CdIn4As4S (space group R3m, No. 160), T = 300 K | r2SCAN+rVV10 | frequency at which the normalised accumulated lattice thermal conductivity reaches 50%: 33 cm⁻¹ | frequency at which the normalised accumulated lattice thermal conductivity reaches 90%: 73 cm⁻¹